Computed values

the lutetium tantalum aluminum carbide Lu2TaAlC2 (P63/mmc, No. 194) was studied in r2SCAN, from the optical spectrum, where its free-carrier plasma energy equals 4.66 eV.
Within r2SCAN, from the optical spectrum, MgPd2Zn (I4/mmm) is found to have a free-carrier plasma energy of 7.04 eV.
Within r2SCAN+rVV10, from the optical spectrum, Nb9Pd (R-3m) is found to have a free-carrier plasma energy of 4.63 eV.
Within r2SCAN, from the optical spectrum, Hg2AuNbF6 (P312) is found to have a free-carrier plasma energy of 5.25 eV.
Ti2Ni2In intermetallic (P4/mbm, No. 127) was studied in r2SCAN+rVV10, from the optical spectrum, where its free-carrier plasma energy equals 3.55 eV.
Within r2SCAN, from the optical spectrum, the lutetium yttrium telluride LuY3Te4 (Pm-3m, No. 221) is found to have a free-carrier plasma energy of 5.75 eV.
Li3Hg intermetallic (Fm-3m, No. 225) was studied in r2SCAN, from the optical spectrum, where its free-carrier plasma energy equals 6.80 eV.
Within r2SCAN, from the optical spectrum, Lu2BN2 (Cmcm, No. 63) is found to have a free-carrier plasma energy of 3.29 eV.
Within r2SCAN, from the optical spectrum, PtBiSb (P213) is found to have a free-carrier plasma energy of 2.27 eV.
CaAu intermetallic (Cmcm, No. 63) was studied in r2SCAN+rVV10, from the optical spectrum, where its free-carrier plasma energy equals 4.91 eV.
HgTaS2 (Pmc21) (wavelength: 1200, thickness: 10) was studied in r2SCAN+rVV10, from the optical spectrum, where its free-carrier plasma energy equals 3.35 eV.
Within r2SCAN, from the optical spectrum, the niobium tungsten molybdenum sulfide NbW2MoS8 (Pmm2, No. 25) is found to have a free-carrier plasma energy of 1.72 eV.
CaAuIn intermetallic (F-43m, No. 216) (wavelength: 633, thickness: 10) was studied in PBE, from the optical spectrum, where its free-carrier plasma energy equals 4.90 eV.
Within PBEsol, from the optical spectrum, Pd4SiP (P4/mmm, No. 123) (wavelength: 532, thickness: 10) is found to have a free-carrier plasma energy of 5.52 eV.
Within r2SCAN, from the optical spectrum, the mercury zinc chloride HgZn4Cl6 (P-4m2, No. 115) (wavelength: 633, thickness: 10) is found to have a free-carrier plasma energy of 3.36 eV.
Within r2SCAN, from the optical spectrum, the lithium germanide LiGe2 (Cmcm, No. 63) is found to have a free-carrier plasma energy of 6.17 eV.